a single Rh adatom at a close-packed step of Al(100) / PBEsol (remark: the same calculation in r2SCAN+rVV10 missed its lab check on metal adatoms; the adatom is metastable, as it's lower once it enters or rearranges the surface) / adsorption energy at the step's foot, from the free atom (negative if bound): -7.672 eV
alpha-Ti (P63/mmc), Pd migration by the vacancy mechanism, path: the lowest for long-range travel within one plane, on Ti's site, paired with a vacancy of Ti / PBEsol (remark: a rival form or path lies close; this method missed its lab check) / migration volume (positive if pressure raises the barrier): 1.2 Å³ / slope of the migration barrier with tensile biaxial strain in the (001) plane: -15 meV/% / slope of the migration barrier with tensile strain under uniaxial stress along [100] (minimum over orientations): -32 meV/% / slope of the migration barrier with tensile strain under uniaxial stress along [100] (maximum over orientations): 51 meV/%
α-cristobalite SiO<sub>2</sub>(101) with a single-silanol surface concentration of 4.9 × 10¹⁴ cm⁻², reaction O-InMe2* + H2O2 → O-InMe(OMe)* + H2O (oxidant's insertion; following O-H* + InMe3 → O-InMe2* + CH4; the grafted In is bonded to one O and one OH of the surface), in-plane supercell area of 1.63 nm² / transition-state theory on HSE06-D3(BJ)//r²SCAN+rVV10 with a CCSD(T) cluster correction (remark: not checked against measurements; a higher saddle may lie on the way; other bonds change too) / log10 of the rate of crossing the barrier in s⁻¹ (from the gas at 1 Torr, per free site, 100 °C): -6.0 / log10 of the rate of crossing the barrier in s⁻¹ (from the gas at 1 Torr, per free site, 200 °C): -4.4 / log10 of the rate of crossing the barrier in s⁻¹ (from the gas at 1 Torr, per free site, 300 °C): -3.4 / log10 of the rate of crossing the barrier in s⁻¹ (from the gas at 1 Torr, per free site, 400 °C): -2.6 / log10 of the rate constant of crossing the barrier in s⁻¹ (from the adsorbed state, 100 °C): -4.4 / log10 of the rate constant of crossing the barrier in s⁻¹ (from the adsorbed state, 200 °C): -0.6
H/Ru(0001) (1 ML, fcc hollow), O atom (in a molecule with no bond to the surface; bonded to C) of intact adsorbed benzaldehyde, surface concentration Γ = 0.99 nm⁻² / RPBE ΔSCF on r²SCAN+rVV10 geometries (remark: not checked against measurements; a charge-transfer final state, so the main line may lie higher) / core-level O 1s binding-energy shift (relative to O bonded to C in gaseous benzaldehyde, after adding the adsorbate-free surface's work function): -1.93 eV
regular interfacial Si-N bond at polar 4H-SiC faces covered by nitrided SiO<sub>2</sub>, 1.6 Å into the amorphous SiO2 from interface 1, the Si face, (0001), of 4H-SiC against nitrided SiO2, total charge 0, reaction: Si-N + H2O → Si-OH + H-N / HISS + transition-state theory with a kT/h prefactor (remark: one path at one site in one model; may include a change elsewhere in the stack; not checked against measurements) / log10 of the zero-point-corrected forward rate per second (at 125 °C): -2.9 / log10 of the zero-point-corrected forward rate per second (at 400 °C): 3.8 / log10 of the zero-point-corrected reverse rate per second (at 125 °C): 0.6 / log10 of the zero-point-corrected reverse rate per second (at 400 °C): 5.8
Si, K substitutional, neutral, off-center K, 1 unpaired electron / HSE06 (partly with r²SCAN force constants) + T-matrix and Boltzmann transport (remark: the same calculation in r2SCAN missed its lab check; leaves out scattering by the defect's spin or reorientation; from a small supercell, whose images affect the defect strongly; rough, as an atom is too loosely held to be harmonic) / lattice thermal conductivity at 300 K (1e17 defects/cm³): 173 W/(m K) / lattice thermal conductivity at 300 K (1e18 defects/cm³): 163 W/(m K) / lattice thermal conductivity at 300 K (1e19 defects/cm³): 122 W/(m K) / lattice thermal conductivity at 300 K (1e20 defects/cm³): 55.0 W/(m K)
thermal ALD of TiSi2 on Si/Ti-terminated C54-TiSi2(131) (axes a < b < c) from Ti(CH3)2Cp2, then SiH4, doses: 10 Pa for 2 s then 100 Pa for 10 s, with 5 s purges / a mean-field microkinetic model on r²SCAN+rVV10//rev-vdW-DF2 (worse than guessing on published processes) (remark: this model missed its lab check; the model has no sink for the precursor's carbon, so any that stays limits growth; saturation is unsure, as dense layers rebuild the surface; no growth of TiSi2, with solid SiC favoured; that may be false, as this functional puts deposition too far uphill) / net Si growth per cycle (200 °C): 0.00 atoms/nm² / net Ti growth per cycle (200 °C): 0.00 atoms/nm²
C1 Ta1 (#225), Os diffusion by exchange with a vacancy, replacing carbon, with a carbon-site vacancy as its partner / PBEsol on r²SCAN geometries (remark: the same calculation in r2SCAN missed its lab check) / activation energy of diffusion at a fixed vacancy concentration: 2.51 eV
C1 W1 (#187), WC structure, (10-10) biaxial tension, equal in-plane strains, zero out-of-plane normal stress / r2SCAN (remark: past the first instability in r2SCAN) / strain normal to the plane (at 12% biaxial strain): -5.3 % / strain normal to the plane (at 14% biaxial strain): -6.2 % / strain normal to the plane (at 16% biaxial strain): -7.0 % / strain normal to the plane (at 17% biaxial strain): -7.5 % / strain normal to the plane (at 18% biaxial strain): -8.5 %
amorphous ternary oxide containing gallium and zinc in a mole ratio of 2 to 1, Ga atom (bonded to 4 O; 3.44 Å from the defect) at an O vacancy holding two H (charge +2; as one H on metal and a hydroxyl; the missing O was bonded to 2 Ga and 2 Zn; nearest metals Ga at 1.7 Å, Ga at 2.3 Å, Zn at 2.4 Å, Zn at 2.5 Å and Ga at 3.5 Å) / LAK on r²SCAN geometries (remark: such values missed their lab check; a learned potential made the glass) / quadrupole coupling C_Q of ⁷¹Ga: 22.6 MHz
glassy As<sub>2</sub>Se<sub>3</sub>, reaction As-Se + HCl → As-Cl + H-Se of one molecule with one As-Se bond, at one As–Se–As bridge of 88° chosen for a low-energy transition state and product, scissile bond 2.43 Å, 3 Se around the attacked As, 2 As around the leaving Se / r²SCAN+rVV10 (remark: a learned potential made the glass; the highest of 2 saddles; a higher saddle may lie on the way) / computed gap of the cell at Γ (at the transition state): 1.32 eV
monoclinic ZrO<sub>2</sub>, space group P21/c, with Ge on 3.12% and Ce on 3.12% of cation sites, 0 GPa, Zr<sub>30</sub>GeCeO<sub>64</sub> quasirandom supercell, single configuration / r2SCAN (remark: not checked against measurements) / energy relative to the polar Pca21 phase: -40.6 meV per formula unit